RPBE-D3//r²SCAN+rVV10 predicts that HBr/r-GeO<sub>2</sub>(110) (clean) (coverage 0.93 per nm², reacted: split into Br (on Ge) and H (on O), 1 Br-H bond opened) (remark: not checked against measurements; depends on the slab's thickness) has an E<sub>ads</sub> for reactive adsorption from the gas phase (negative if exothermic) of -1.59 eV. r²SCAN+rVV10 gives SiH3(NMe2) adsorbed on bare β-Si3N4(10-10) (coverage 0.76 per nm², reacted: split into SiC2H8N (on N) and H (on Si), 1 Si-H bond opened) (remark: not checked against measurements; other products may be lower) an E<sub>ads</sub> for reactive adsorption from the gas phase (negative if exothermic) of -4.37 eV. RPBE-D3//r²SCAN+rVV10 gives acetic acid adsorbed on AlN(0001), with OH on three in four of the top Al atoms and H2O on the rest (coverage 1.00 per nm², reacted: split into C2H3O2 (on Al) and H (on O), 1 O-H bond opened) (remark: not checked against measurements; the slab has an unscreened polarization field; the surface is metastable, as it has a lower form; other products may be lower) an E<sub>ads</sub> for reactive adsorption from the gas phase (negative if exothermic) of -0.79 eV. vdW-DF2 predicts that SiH<sub>2</sub>I<sub>2</sub> on unpassivated, bare Pt(111) (coverage 0.94 per nm², reacted: split into SiH (on Pt), H (on Pt) and 2 × I (on Pt), 1 Si-H and 2 I-Si bonds opened) (remark: the same calculation in r2SCAN+rVV10 missed its lab check) has an E<sub>ads</sub> for reactive adsorption from the gas phase (negative if exothermic) of -3.02 eV. r²SCAN+rVV10 gives SiH<sub>2</sub>I<sub>2</sub>(ads) on Si<sub>0.5</sub>Ge<sub>0.5</sub>(100)-(2×1)-Cl, with two Cl per dimer, one on each atom (coverage 0.82 per nm², reacted: split into SiH2ClI (with Cl from the surface, unbound) and I (on Ge), 1 I-Si bond opened) (remark: not checked against measurements; one random arrangement of the alloy; other products may be lower) an E<sub>ads</sub> for reactive adsorption from the gas phase (negative if exothermic) of -0.70 eV. ωB97M-V//r²SCAN+rVV10 predicts that SiMe3Cl adsorbed on GaN(10-10), with one F on each top Ga and one H on each top N (coverage 1.01 per nm², reacted: split into SiC3H9F (with F from the surface, unbound) and Cl (on Ga), 1 Si-Cl bond opened) (remark: not checked against measurements; other products may be lower) has an E<sub>ads</sub> for reactive adsorption from the gas phase (negative if exothermic) of -1.59 eV. vdW-DF2 predicts that 3DMAS on a bare Ta(110) slab (coverage 0.81 per nm², reacted: split into SiC6H18N3 (on Ta) and H (on Ta), 1 Si-H bond opened) (remark: the same calculation in r2SCAN+rVV10 missed its lab check; other products may be lower) has an E<sub>ads</sub> for reactive adsorption from the gas phase (negative if exothermic) of -2.05 eV. r²SCAN+rVV10 gives HfCp(NMe2)3 adsorbed on fluorinated rutile SnO2(110), with 4.7 terminal F and 4.7 bridging F per nm² (coverage 0.78 per nm², reacted: its Hf on 2 F, rearranged, and in the adsorbate 5 Hf-C bonds opened and 1 C-N bond formed) (remark: not checked against measurements; electrons probably enter the slab's conduction band, so it's sensitive to the cell and method; depends on the slab's thickness; other products may be lower) an E<sub>ads</sub> for reactive adsorption from the gas phase (negative if exothermic) of -3.05 eV. r²SCAN+rVV10 gives O<sub>3</sub> on As-dimer-terminated GaAs(100)-(2×2) with an H coverage of one per dimer (coverage 0.78 per nm², reacted: split into O2 (on As and Ga) and O (on As and Ga), 1 O-O bond opened) (remark: not checked against measurements; other products may be lower) an E<sub>ads</sub> for reactive adsorption from the gas phase (negative if exothermic) of -4.66 eV. r²SCAN+rVV10 predicts that C<sub>2</sub>H<sub>4</sub> on a Ge(100)-(2×1) slab whose dimer atoms each carry one Cl (coverage 0.78 per nm², reacted: 2 of its C on 1 Ge, inserted into a surface bond, and in the surface 1 Ge-Ge bond opened) (remark: not checked against measurements; other products may be lower) has an E<sub>ads</sub> for reactive adsorption from the gas phase (negative if exothermic) of -0.82 eV. r²SCAN+rVV10 predicts that Si<sub>2</sub>H<sub>6</sub> on bare hex-La<sub>2</sub>O<sub>3</sub>(0001) (coverage 0.83 per nm², reacted: split into SiH3 (on O) and SiH3 (on La), 1 Si-Si bond opened) (remark: not checked against measurements; other products may be lower) has an E<sub>ads</sub> for reactive adsorption from the gas phase (negative if exothermic) of -1.00 eV. HSE06-D3//r²SCAN+rVV10 predicts that SiHMe3 adsorbed on bare bixbyite Y2O3(111) (coverage 0.52 per nm², reacted: split into SiC3H9 (on O) and H (on Y), 1 Si-H bond opened) (remark: not checked against measurements; other products may be lower) has an E<sub>ads</sub> for reactive adsorption from the gas phase (negative if exothermic) of -2.27 eV. r²SCAN+rVV10 predicts that MoF6 adsorbed on bare Al(111) (coverage 0.91 per nm², reacted: split into MoF4 (on Al) and 2 × F (on Al), 2 Mo-F bonds opened) (remark: this method missed its lab check; other products may be lower) has an E<sub>ads</sub> for reactive adsorption from the gas phase (negative if exothermic) of -4.00 eV. RPBE-D3//r²SCAN+rVV10 gives MoCl<sub>5</sub> adsorption on fluorinated β-Ga<sub>2</sub>O<sub>3</sub>(010) (2.9 F_t and 8.7 F_br per nm²) (coverage 0.73 per nm², reacted: split into MoFCl4 (with F from the surface, on F and Ga) and Cl (on Ga), 1 Mo-Cl bond opened) (remark: not checked against measurements; the surface is metastable, as it has a lower form; other products may be lower) an E<sub>ads</sub> for reactive adsorption from the gas phase (negative if exothermic) of -1.50 eV. rev-vdW-DF2//r²SCAN+rVV10 gives atomic N adsorbed on hydroxylated α-Al2O3(0001), with 5.1 terminal OH and 5.1 bridging OH per nm² (coverage 0.73 per nm², reacted: NH (with H from the surface, on Al and O)) (remark: not checked against measurements; other products may be lower) an E<sub>ads</sub> for reactive adsorption from the gas phase (negative if exothermic) of -2.01 eV. rev-vdW-DF2 gives O<sub>2</sub> on an initially clean (100) surface of TaC (coverage 0.78 per nm², reacted: split into 2 × O (on Ta), 1 O-O bond opened) (remark: the same calculation in r2SCAN+rVV10 missed its lab check; other products may be lower) an E<sub>ads</sub> for reactive adsorption from the gas phase (negative if exothermic) of -6.03 eV.